r2SCAN gives LaNiPd in Immm a worst-axis ρ0λ of 29.8 ×10⁻¹⁶ Ω m².